NaAgCdGeSe4 (I-4); hybrid DFT (HSE06) (remark: doubtful: it includes the strain energy of another functional's geometry); energy of mixing from Na2CdGeSe4 and Ag2CdGeSe4 in the I-4 structure -10.56 meV/atom